Formula, System, Method, Remark, Result
B3-type GaN with Cr at 8.33% cation-site occupancy, "stress-free, one quasi-random Ga44Cr4N48 cell", r2SCAN meta-GGA, the same calculation in HSE06 missed its lab check, theoretical band-gap energy (counting any defect levels) 0.30 eV
"layered hexagonal Al0.75Sc0.25N kept flat, O substituting on 6.25% of the anion sites, with vacancies on 2.08% of the cation sites compensating", "clamped to the wurtzite phase's (0001) plane at -1% biaxial strain, one quasi-random Al35Sc12N45O3 cell", r2SCAN meta-GGA, the same calculation in HSE06 missed its lab check, theoretical band-gap energy (counting any defect levels) 2.31 eV
antipolar o-HfO2 (Pbca) with 6.25% Ca cation substitution compensated by 3.12% vacancies on the O sublattice, "clamped to the polar phase's (111) plane at -2% biaxial strain, in its own lowest orientation, one quasi-random Hf30Ca2O62 cell", GGA-PBEsol, not checked against measurements, theoretical band-gap energy (counting any defect levels) 3.97 eV
tetragonal (P42/nmc) ZrO2 with Sc on 12.5% of the cation sites and compensating vacancies on 3.12% of the O sites, "clamped to the polar phase's (001) plane at 0% biaxial strain, in its own lowest orientation, one quasi-random Zr28Sc4O62 cell", HSE06 on r2SCAN+rVV10 geometries, not checked against measurements, theoretical band-gap energy (counting any defect levels) 5.66 eV
perovskite BaZrO3 with 1 Al for Zr and 1 Ta for Zr in 8 formula units, "lowest arrangement found, stress-free, space group Pm-3m", DD-PBE0 on r2SCAN+rVV10 geometries, not checked against measurements, theoretical band-gap energy 4.62 eV
LaLuO3 crystallized in a perovskite lattice, "(111) film at -2% biaxial strain, space group P21/c", HSE06 on r2SCAN+rVV10 geometries, not checked against measurements; 4f levels left out, theoretical band-gap energy 6.52 eV
polar o-Hf0.5Zr0.5O2 with 3.12% of the cations replaced by Ba and 1.56% of the O sites left vacant as compensation, "(111) film at -1% biaxial strain, one quasi-random Zr16Hf15BaO63 cell, uniform polarization reversal with the polar and spacer layers swapping roles", HSE06 on r2SCAN+rVV10 geometries, -, theoretical band-gap energy (at the transition state) 5.46 eV
layered hexagonal (held flat) AlN with Be on 16.7% of the cation sites and Zr on 16.7% of the cation sites, "stress-free, one quasi-random Al32Be8Zr8N48 cell", r2SCAN+rVV10, the same calculation in HSE06 missed its lab check, theoretical band-gap energy (counting any defect levels) 0.84 eV
perovskite CaTiO3 with 1 Ti replaced by Ce in a supercell of 8 formula units, "stress-free, space group P1", DD-PBE0 on r2SCAN+rVV10 geometries, not checked against measurements, theoretical band-gap energy 4.10 eV
polar o-ZrO2 with 6.25% of the cations replaced by Nd and 1.56% of the O sites left vacant as compensation, "clamped to the polar phase's (111) plane at -2% biaxial strain, in its own lowest orientation, one quasi-random Zr30Nd2O63 cell", HSE06 on r2SCAN+rVV10 geometries, not checked against measurements; 4f levels left out, theoretical band-gap energy (counting any defect levels) 5.14 eV
wurtzite-type AlN with magnesium substituted on 8.33% and zirconium on 8.33% of the cation sites, "(0001) film at -3% biaxial strain, one quasi-random Al40Mg4Zr4N48 cell", r2SCAN+rVV10, the same calculation in HSE06 missed its lab check, theoretical band-gap energy (counting any defect levels) 2.99 eV
rutile-type TiO2 with 1 substitutional Sr on the Ti sublattice and 1 vacancy on the O sublattice per 12-formula-unit cell, "lowest arrangement found, stress-free, space group P1", DD-PBE0 on r2SCAN+rVV10 geometries, not checked against measurements; the rutile cell is probably only metastable; the rutile cell is partly reconstructed; the rutile cell can't hold a distortion that may lower it, theoretical band-gap energy 3.71 eV
Ti-alloyed polar Pca2₁ Hf0.5Zr0.5O2 with Ti on 12.5% of cation sites, "clamped to the polar phase's (111) plane at +2% biaxial strain, in its own lowest orientation, one quasi-random Hf14Zr14Ti4O64 cell", DFT-LDA, not checked against measurements, theoretical band-gap energy (counting any defect levels) 2.91 eV
polar o-HfO2 with 6.25% of the cations replaced by La and 1.56% of the O sites left vacant as compensation, "(001) film at +2% biaxial strain, one quasi-random Hf30La2O63 cell, lowest unconstrained path found for polarization reversal in 32 formula units", HSE06 on r2SCAN+rVV10 geometries, -, theoretical band-gap energy (at the transition state) 5.23 eV
layered hexagonal (held flat) AlN with In on 16.7% of the cation sites and Gd on 16.7% of the cation sites, "stress-free, one quasi-random Al32In8Gd8N48 cell", r2SCAN meta-GGA, the same calculation in HSE06 missed its lab check; 4f levels left out, theoretical band-gap energy (counting any defect levels) 1.95 eV
Janus MoSSe homobilayer with atomic sequence S-Mo-Se-Se-Mo-S and stacking sequence AbA BcB from bottom to top, "under a vertical pressure of 4 GPa, sites lettered from the bottom, anions in capitals", HSE06 on r2SCAN+rVV10 geometries, not checked against measurements, theoretical band-gap energy 1.59 eV
Ruddlesden-Popper Sr5Ti4O13 with 4 Pb for Sr in 2 formula units, "lowest arrangement found, stress-free, space group P-1", DD-PBE0 on r2SCAN+rVV10 geometries, not checked against measurements, theoretical band-gap energy 3.08 eV
Hf-doped wurtzite Al0.75Sc0.25N with Hf on 6.25% of cation sites and charge-compensating vacancies on 2.08% of cation sites, "(0001) film at -2% biaxial strain, one quasi-random Al32Sc12Hf3N48 cell, uniform polarization reversal through the layered hexagonal structure", HSE06 on r2SCAN+rVV10 geometries, -, theoretical band-gap energy (at the transition state) 2.80 eV
polar o-Hf0.25Zr0.75O2 with 3.12% of the cations replaced by Mg and 1.56% of the O sites left vacant as compensation, "stress-free, one quasi-random Zr24Hf7MgO63 cell, uniform polarization reversal through the tetragonal structure", HSE06 on r2SCAN+rVV10 geometries, -, theoretical band-gap energy (at the transition state) 5.53 eV
"TiO2 (anatase, 24 f.u.) with 2 of the Ti sites occupied by Ga and 1 of the O sites vacant", "lowest arrangement found, stress-free, space group Pm", DFT-LDA, not checked against measurements, theoretical band-gap energy 2.28 eV
pair of Al2Se3 monolayers isostructural with α-In2Se3 and stacked fourfold side to fourfold side as AcBbA (lower) and BcCaB (upper), "sites lettered from the bottom, anions in capitals", HSE06 on r2SCAN+rVV10 geometries, not checked against measurements, theoretical band-gap energy 2.27 eV
Pca2₁ Hf0.5Zr0.5O2 with Al on 6.25% and P on 6.25% of the cation sites, "stress-free, one quasi-random Hf14Zr14Al2P2O64 cell", HSE06 on r2SCAN+rVV10 geometries, not checked against measurements, theoretical band-gap energy (counting any defect levels) 5.43 eV
"layered hexagonal AlN alloyed with Ca and Si (16.7% and 16.7% of the cation sublattice, respectively), flat layers imposed", "clamped to the wurtzite phase's (0001) plane at +2% biaxial strain, one quasi-random Al32Ca8Si8N48 cell", HSE06 on r2SCAN+rVV10 geometries, this method missed its lab check, theoretical band-gap energy (counting any defect levels) 3.65 eV
P21/c-phase Hf0.5Zr0.5O2 with 6.25% of the cation sites taken by Y and 3.12% of the anion sites taken by Cl, "stress-free, one quasi-random Hf15Zr15Y2O62Cl2 cell", r2SCAN meta-GGA, not checked against measurements, theoretical band-gap energy (counting any defect levels) 4.21 eV
tetragonal (P42/nmc) Hf0.5Zr0.5O2 co-doped with 12.5 at.% La and 6.25 at.% W (cation basis), "stress-free, one quasi-random Hf13Zr13La4W2O64 cell", HSE06 on r2SCAN+rVV10 geometries, "not checked against measurements; the tetragonal cell is distorted, and is tetragonal only on average", theoretical band-gap energy (counting any defect levels) 4.38 eV
antipolar orthorhombic (Pbca) HfO2 with Y on 6.25% of the cation sites and compensating vacancies on 1.56% of the O sites, "clamped to the polar phase's (001) plane at +3% biaxial strain, in its own lowest orientation, one quasi-random Hf30Y2O63 cell", DFT-LDA, not checked against measurements, theoretical band-gap energy (counting any defect levels) 3.77 eV
a bilayer of GaSe-type In2SSe (S-In-In-Se from the bottom) on GaSe-type In2SSe (Se-In-In-S from the bottom) in AbbA CbbC stacking, "sites lettered from the bottom, anions in capitals", HSE06 on r2SCAN+rVV10 geometries, not checked against measurements, theoretical band-gap energy 2.06 eV
"carbon-doped t-ZrO2 (P42/nmc), anion-site dopant fraction 1.56%, compensating oxygen-vacancy fraction 1.56% of O sites", "stress-free, Zr32CO62 cell", GGA-PBEsol, not checked against measurements, theoretical band-gap energy (counting any defect levels) 2.56 eV
"(Hf, C)-codoped zb-Al0.67Sc0.33N (Hf on 8.33% of cation sites, C on 8.33% of anion sites)", "stress-free, one quasi-random Al28Sc16Hf4C4N44 cell", r2SCAN meta-GGA, the same calculation in HSE06 missed its lab check, theoretical band-gap energy (counting any defect levels) 2.01 eV
wurtzite ZnO doped with 25% Cd on the cation sites, "(0001) film at +2% biaxial strain, one quasi-random Zn36Cd12O48 cell, uniform polarization reversal through the layered hexagonal structure", HSE06 on r2SCAN+rVV10 geometries, -, theoretical band-gap energy (at the transition state) 2.24 eV
antipolar orthorhombic (Pbca) ZrO2 with Si on 3.12% of the cation sites and Ce on 3.12% of the cation sites, "stress-free, one quasi-random Zr30SiCeO64 cell", r2SCAN meta-GGA, not checked against measurements, theoretical band-gap energy (counting any defect levels) 2.31 eV
Ce-alloyed polar Pca2₁ HfO2 with Ce on 12.5% of cation sites, "(111) film at -2% biaxial strain, one quasi-random Hf28Ce4O64 cell, uniform polarization reversal with the polar and spacer layers swapping roles", HSE06 on r2SCAN+rVV10 geometries, -, theoretical band-gap energy (at the transition state) 4.07 eV